DFT results

Al<sub>2</sub>Cs<sub>2</sub>SSe<sub>3</sub> (Pm) / MACE-MPA-0 (machine-learned potential) / shear modulus (VRH average): 5.42 GPa / E<sub>VRH</sub>: 14.00 GPa / polycrystalline Poisson's ratio ν (Hill average): 0.291 / longitudinal wave velocity of the polycrystalline aggregate: 2.386 km s⁻¹ / transverse elastic wave velocity in the polycrystal: 1.296 km s⁻¹ / Debye temperature (elastic): 128.2 K
AsMo (Cmcm), keeping the NbAs lattice / SevenNet-0 (machine-learned potential) / shear modulus (VRH average): 27.41 GPa / E<sub>VRH</sub>: 75.14 GPa / polycrystalline Poisson's ratio ν (Hill average): 0.371 / longitudinal wave velocity of the polycrystalline aggregate: 4.071 km s⁻¹ / transverse elastic wave velocity in the polycrystal: 1.846 km s⁻¹ / Debye temperature (elastic): 238.1 K
Au<sub>5</sub>Ni (C2/m) / EAM (force field) (remark: doubtful: it relaxed to a cell whose proportions differ from the given one's by over 8%) / shear modulus (VRH average): 31.94 GPa / E<sub>VRH</sub>: 90.00 GPa / polycrystalline Poisson's ratio ν (Hill average): 0.409 / longitudinal wave velocity of the polycrystalline aggregate: 3.400 km s⁻¹ / transverse elastic wave velocity in the polycrystal: 1.333 km s⁻¹ / Debye temperature (elastic): 178.3 K
CoHf<sub>2</sub>V<sub>3</sub> (R-3m) / MACE-MPA-0 (machine-learned potential) / shear modulus (VRH average): 49.29 GPa / E<sub>VRH</sub>: 133.6 GPa / single-crystal elastic constant C11: 209.2 GPa / single-crystal elastic constant C12: 118.5 GPa / single-crystal elastic constant C13: 121.1 GPa / single-crystal elastic constant C33: 251.6 GPa